## amorphous InGaZnO4, O atom (bonded to 2 In, 1 Ga and 1 Zn; 2.54 Å from the defect) at an O vacancy holding one H (charge +1; as H on metal; the missing O was bonded to 2 In, 1 Ga and 1 Zn; nearest metals Ga at 2.0 Å, In at 2.3 Å, Zn at 2.3 Å, In at 2.4 Å and Zn at 3.3 Å)
r²SCAN results
remark: such values missed their lab check; a learned potential made the glass
quadrupole coupling C_Q of ¹⁷O: 2.25 MHz
field-gradient asymmetry η: 0.73